Calculations on hexagonal tungsten diselenide (0001) on top of cubic rubidium chloride (100) with r2SCAN+rVV10 with HSE06 band edges yield a VBO (WSe$_{2}$ relative to RbCl) of 2.25 eV and a CBO (WSe$_{2}$ relative to RbCl) of -2.62 eV.